Calculations on InIrZrMg [F4̄3m] with DFT (r2SCAN) yield a one-dimensional rms displacement of Mg atoms at 0 K of 0.057 Å, a one-dimensional rms displacement of Zr atoms at 0 K of 0.035 Å, a one-dimensional rms displacement of Ir atoms at 0 K of 0.031 Å and a one-dimensional rms displacement of In atoms at 0 K of 0.035 Å.
With r2SCAN+rVV10, we obtain for TmAgTe2 [P-421m] a one-dimensional rms displacement of Ag atoms at 0 K of 0.052 Å, a one-dimensional rms displacement of Tm atoms at 0 K of 0.037 Å and a one-dimensional rms displacement of Te atoms at 0 K of 0.039 Å.
Calculations on BiAlPt₂Zr₂ [I4̄2d] with DFT (r2SCAN) yield a one-dimensional rms displacement of Zr atoms at 0 K of 0.034 Å, a one-dimensional rms displacement of Pt atoms at 0 K of 0.029 Å, a one-dimensional rms displacement of Al atoms at 0 K of 0.050 Å and a one-dimensional rms displacement of Bi atoms at 0 K of 0.029 Å.
With r2SCAN+rVV10, we obtain for PbIBr [Pnma] a one-dimensional rms displacement of Pb atoms at 0 K of 0.045 Å, a one-dimensional rms displacement of I atoms at 0 K of 0.047 Å and a one-dimensional rms displacement of Br atoms at 0 K of 0.050 Å.